First-principles data

Within DFT (PBEsol), TiRuZnSn (I4̄m2) (remark: without LO-TO splitting) is found to have a highest-frequency Γ mode without LO–TO splitting of 241 cm-1.
NiCuTe (F-43m) was studied in DFT-LDA, where its D(E) averaged from about 0.2 eV below to about 0.2 eV above EF equals 0.475 states/eV per atom, its average vF equals 6.449 10⁵ m/s, its G_Hill equals 22.63 GPa, its modulus of elasticity (Hill average) equals 64.06 GPa, its C11 equals 150.1 GPa and its C12 equals 114.8 GPa.
Within r2SCAN meta-GGA, CdHg₃Zn₂S₆ (P3m1) (remark: without LO-TO splitting) is found to have a highest-frequency Γ mode without LO–TO splitting of 332 cm-1.
CuAlSTe (Cc) ((001) in-plane biaxial strain of +2%) was studied in r2SCAN meta-GGA, where its strain energy equals 4.335 meV atom⁻¹ and its mean biaxial stress (tension positive) equals 1.516 GPa.